Computed values

the aqueous cleavage of the Si-C bond of Si(OH)F2-CH3 (a cluster model of a low-k organosilicate) by acid hydrolysis with H3O⁺ (3 further explicit waters, etchant at 1 mol/L, an alternative to the lowest path found, associative path) was studied in r²SCAN-D4/SMD//B3LYP-D4 (remark: this method missed its lab check; probably too high, as the hydronium must stay beside the bond), where its Gibbs energy barrier at 25 °C (largest rise from the reactants or any minimum reached first) equals 173.5 kJ/mol. the aqueous cleavage of the Zr-N bond of Zr(OH)3-NH2 (a cluster model of the oxidised surface of a nitride of Zr) by H3PO4 (3 further explicit waters, etchant at 1 mol/L, an alternative to the lowest path found, a path on which the metal first binds the new group) was studied in ωB97M-V/C-PCM//B3LYP-D4 (remark: this method missed its lab check; rough, as a constrained structure stands in for a saddle; the metal has fewer neighbors than in many solids, so may react far more easily than its film; the metal may hold too few waters; ωB97M-V's barriers on metals are below measured ones), where its Gibbs energy barrier at 25 °C (largest rise from the reactants or any minimum reached first) equals 63.8 kJ/mol. Within ωB97M-V/SMD//B3LYP-D4, the aqueous cleavage of the Si-N bond of Si(OH)3-NH2 (a cluster model of silicon nitride) by acid hydrolysis with H3O⁺ (6 further explicit waters, etchant at 1 mol/L, associative path) (remark: this method missed its lab check; ωB97M-V's Si-N barriers are far below those from measured etch rates) is found to have a Gibbs energy barrier at 25 °C (largest rise from the reactants or any minimum reached first) of 24.7 kJ/mol and a log10 of the Eyring rate per bond in s⁻¹ (25 °C, 1 mol/L of etchant) of 8.5. Within ωB97M-V/C-PCM//B3LYP-D4, Ge–Ge oxidation in GeH(GeH3)2–GeH3 (Ge cluster model) by HO2⁻(aq) (one-step oxidation pathway at c_etchant = 1 M, model with 3 additional explicit H₂O) (remark: this method missed its lab check; ωB97M-V's barriers for Ge and SiGe are far above those from measured etch rates) is found to have a Gibbs energy barrier at 25 °C (largest rise from the reactants or any minimum reached first) of 110.3 kJ/mol and a log10 of the Eyring rate per bond in s⁻¹ (25 °C, 1 mol/L of etchant) of -6.5.